one Cu-for-Si substitution 3.1 Å deep in PtSi(011) with Si termination, b < a < c setting by rev-vdW-DF2 → height of the copper atom over the uppermost atoms of the pristine surface -3.13 Å, distance of Cu from the ideal lattice position 0.09 Å, Cu–Pt NN distance 2.53 Å, Cu–Si NN distance 2.66 Å, Cu Bader charge 0.23 e, largest shift in a host atom's position 0.16 Å